crystal, system, theory, remark, result
Si2H6/Si-terminated TaSi2(10-12) with an Cl precoverage of 9.2 nm⁻², surface cell area 1.53 nm², rev-vdW-DF2, this method missed its lab check on clean surfaces; the surface itself rearranges; the layer rearranges into a lower form than its reference; it may split as it lands; may include a further rebuilding of the surface; the layer is metastable, adsorption energy ΔE_ads (exothermic negative) -0.28 eV
α-cristobalite SiO2(101) with 4.9 single silanols per nm², "reaction O-Cu(dmap)* + HCOOH → O-Cu(O2CH)* + Hdmap (co-reactant's ligand exchange; following O-H* + Cu(dmap)2 → O-Cu(dmap)* + Hdmap; the grafted Cu is bonded to one O and one OH of the surface; dmap = 1-dimethylamino-2-propoxo), 1.63 nm² cell", r²SCAN+rVV10, the reference surface relaxed to a lower form, d(H–O) at the TS (bond formed) 1.45 Å; d(Cu–O) at the TS (bond formed) 2.79 Å; d(O–H) at the TS (bond cleaved) 1.06 Å; d(Cu–O) at the TS (bond cleaved) 1.90 Å; d(Cu–N) at the TS (bond cleaved) 2.05 Å; lower-bound estimate of the transition structure's imaginary frequency 37 cm^-1